[OFR2] Ni3Al8 in C2/m, copper on the nickel site (next to 12 Al), sublattice concentration 1/9: density of states N(E) averaged over approximately E_F ± 0.4 eV = 0.462 states/eV per atom
[PET-OMAD-S (machine-learned potential)] Sr3Tl6As4P2 in P-1: bulk modulus B = 42 GPa
[EAM (force field)] Ta2Mo5 in R-3m (remark: without LO-TO splitting): highest-frequency Γ mode without LO–TO splitting = 242 cm⁻¹
[PBEsol] Mg2HfO4 in I41/amd, neutral O vacancy, 28-atom cell, from the pure elements (remark: doubtful: two programs disagree under PBEsol): formation energy = 6.67 eV
[r2SCAN] Zr4N5, (100) film, about 11 Å thick, with P for the outermost N: vacuum work function = 4.22 eV
[PBEsol] ScHf5N6 in C2/m, neutral vacancy on the nitrogen sublattice (site 1 of 2), 36-atom supercell: density of states N(E) averaged over approximately E_F ± 0.4 eV = 0.299 states/eV per atom
[PBEsol] In4Al4PNAs6 in I-42m (remark: doubtful: the gap is so narrow that the bands may be inverted): CBM effective mass = 0.04 m_0
[vdW-DF-cx] SrCu3 in R-3m, (11-20) surface plane, t_film = 6.2 Å: vacuum work function = 3.28 eV
[SOGGA] MgZrSb in P4/nmm, (001) surface plane, t_film = 14.7 Å: density of states N(E) averaged over approximately E_F ± 0.2 eV = 0.309 states/eV per atom
[r2SCAN+rVV10] Ca2FeN2 in C2/m, phosphorus on the nitrogen site (next to 2 Fe), sublattice concentration 1/12 (remark: not the ground state; doubtful: it includes the strain energy of another functional's geometry): substitution energy E_sub = 0.76 eV
[HSE06] PtSeTe in C2/m, (010) surface, 8.0 Å film: density of states N(E) averaged over approximately E_F ± 0.2 eV = 0.470 states/eV per atom
[r2SCAN+rVV10] skippenite (Bi2Se2Te) in R-3m, Re substituting for Bi, 1 in 14 (remark: doubtful): maximum atom-resolved spin moment = 1.366 μ_B